Within r²SCAN-L, Vac_N^{0} (site 1 of 5) in InGa5N5Sb (space group No. 156) (36-site supercell, all Δμ = 0 relative to the elemental phases) (remark: doubtful: it includes the strain energy of another functional's geometry) is found to have a defect formation energy of 2.52 eV.
Within HSE06, Ge substituting for Bi in LaYBi2 (space group R-3m) (1 in 14) is found to have a D(E) averaged from about 0.4 eV below to about 0.4 eV above EF of 0.182 states/eV per atom.
Within r2SCAN, the (0 0 1) facet of Co-Ni compound CoNi (space group No. 12) (15.1 Å thin film) is found to have a D(E) averaged from about 0.2 eV below to about 0.2 eV above EF of 0.940 states/eV per atom, a spin polarization near the Fermi level of -70.69 % and a largest atomic spin magnetic moment of 1.941 Bohr magnetons.
The (001) surface of Pb2PdCl6 (space group P21/c) (16.1 Å film) was studied in HISS+SOC, where its calculated band gap equals 3.51 eV.
the Au-Cu-In compound AuCu4In (space group No. 216) was studied in PBEsol, where its D(E) averaged from about 0.4 eV below to about 0.4 eV above EF equals 0.342 states/eV per atom.
Within r²SCAN+D3(BJ), Hf4TiS4Se6 (space group P3m1) is found to have an a of 3.664 Å and a unit cell dimension c of 30.21 Å.
Pd_Ti in alpha-Ti (space group No. 194) (site fraction 1/36) was studied in r²SCAN+rVV10, where its substitution energy E_sub equals -0.75 eV.
Ta2NbVW2Mo2 (space group Cmcm) was studied in r2SCAN, where its calculated band gap equals 0.00 eV.
The (11-20) surface of Ir2RhCo3 (space group P3m1) (7.9 Å film) was studied in HSE06 (remark: doubtful: it includes the strain energy of another functional's geometry), where its surface energy γ equals 2.47 J/m2.
Zn_Ge (site 3 of 3) in triclinic CaGe2O5 (site fraction 1/8) was studied in r2SCAN, where its a equals 5.457 Å, its lattice parameter b equals 5.587 Å, its unit cell dimension c equals 7.008 Å, its avg. dopant–NN distance (4 neighbors) equals 1.917 Å and its atomic volume change ΔΩ/Ω0 equals 1.986 %.
Within PET-OMAD-S (machine-learned potential), the (1 0 0) facet of Hg3SeTe2 (space group No. 119) (9.1 Å thin film) is found to have a surface energy γ of 0.15 J/m2.
CsRbAg6Se4 (cesium rubidium silver selenide) (space group No. 8) was studied in r2SCAN, where its harmonic mean of the directional hole effective masses equals 0.585 m_0 and its formation energy referenced to the C2/m phases of CsAg3Se2 and RbAg3Se2 equals 2.153 meV per atom.
Within r2SCAN, Cr_Mo in Ti-Ta-Mo-Rh compound TiTaMoRh (space group No. 216) (site fraction 1/8) (remark: doubtful: a missing or small moment may come from starting with too little spin, or none) is found to have a substitution energy E_sub of 0.75 eV.
Te_Hg^{0} in CsRbHgTe (cesium rubidium mercury telluride) (space group No. 216) (32-site supercell, all Δμ = 0 relative to the elemental phases) was studied in MACE-MPA-0 (machine-learned potential), where its defect formation energy equals -0.15 eV.
Within HSE06, the (1 1 0) facet of Mn-Fe-Ga compound MnFeGa (space group No. 107) (7.3 Å thin film) (remark: doubtful: it includes the strain energy of another functional's geometry) is found to have a surface energy γ of 0.47 J/m2.
Va_V^{0} (14-fold site) in V-W-Cr compound V4W3Cr (space group No. 123) (32-site supercell, all Δμ = 0 relative to the elemental phases) was studied in MS-PBEl (remark: doubtful: it includes the strain energy of another functional's geometry), where its defect formation energy equals 4.25 eV.